Crystal; Space group; System; Functional; Result
Ta3AlC2 MAX phase; -; P_C, on 1 of 16 sublattice sites; r²SCAN+SOC; density of states within about 0.4 eV of the Fermi level 0.223 states/eV per atom
Mn3Ni2; P4/mmm, no. 123; (110) facet, 7.8 Å slab; AM05; work function 4.19 eV